Calculated properties

According to LDA on r2SCAN+rVV10 geometries, a free-standing (101) slab of polar orthorhombic (Pca21) Hf0.5Zr0.5O2 with 4 cation layers (polar axis along c, alternating Hf and Zr planes, clean surfaces) (remark: not checked against measurements; includes the effect of the field from its faces' net charge) has a surface excess energy per unit area relative to the parent crystal, averaged over both sides of 1.916 J/m^2 and an energy measured from that of the bulk P21/c monoclinic structure of 1143.9 meV per cation.
According to PBEsol on r2SCAN+rVV10 geometries, a free-standing (011) slab of polar orthorhombic (Pca21) ZrO2 with 4 cation layers (polar axis ∥ c, adsorbate-free, P+ and P− faces refer to the as-cut slab) (remark: not checked against measurements; the film left that phase as it relaxed, and what it became depends on the search) has a surface excess energy per unit area relative to the parent crystal, averaged over both sides of 1.080 J/m^2, an energy measured from that of the bulk P21/c monoclinic structure of 689.6 meV per cation and an electron potential energy in vacuum outside the positive polar surface minus that outside the negative one of 0.00 eV.
According to r2SCAN on r2SCAN+rVV10 geometries, a free-standing (100) slab of nonpolar orthorhombic (Pbcn) HfO2 with 6 cation layers (hkl for a 4.9 × 5.7 × 5.2 Å cell, ε_biax = -3%, bare) (remark: not checked against measurements; the film left that phase as it relaxed, and what it became depends on the search) has a slab excess energy over the equally strained bulk, divided by the combined area of both faces of 1.652 J/m^2, an energy relative to the unstrained bulk monoclinic (P21/c) phase of 620.0 meV per cation and an absolute vacuum-level difference between the two surfaces of 0.00 eV.